Simulation summary

At the GGA-PBEsol level, ZnHgCdTe3 (P1, triclinic) shows a mixing energy relative to Cd2ZnTe3 and Hg2ZnTe3 in the Cc structure of 1.574 meV atom⁻¹.